EuZnAsH in #156 / r2SCAN meta-GGA / net magnetic moment μ: 1.75 Bohr magnetons per atom
Ca8Ga2Al in Immm / r2SCAN meta-GGA / net magnetic moment μ: 0.05 Bohr magnetons per atom
VCuZn3 in #12 / r2SCAN meta-GGA / net magnetic moment μ: 0.00 Bohr magnetons per atom
CaYTi2O6 in Pc / r2SCAN+U / net magnetic moment μ: 0.10 Bohr magnetons per atom
Rb3Ba2PuO6 in #12 / r2SCAN+U / net magnetic moment μ: 0.25 Bohr magnetons per atom
K6AmO6 in #148 / r2SCAN meta-GGA / net magnetic moment μ: 0.23 Bohr magnetons per atom
K4NaZn3F12 in #229 / r2SCAN meta-GGA / net magnetic moment μ: 0.05 Bohr magnetons per atom
Ca2AgCoF8 in #65 / r2SCAN+U / net magnetic moment μ: 0.33 Bohr magnetons per atom
Sc3Mn2Si3 in #63 / r2SCAN meta-GGA / net magnetic moment μ: 0.00 Bohr magnetons per atom
Mn2CuAu6 in #136 / r2SCAN meta-GGA / net magnetic moment μ: 0.96 Bohr magnetons per atom
NaEuP2S6 in #2 / r2SCAN meta-GGA / net magnetic moment μ: 0.60 Bohr magnetons per atom
MgCoP4O12 in #15 / r2SCAN+U / net magnetic moment μ: 0.00 Bohr magnetons per atom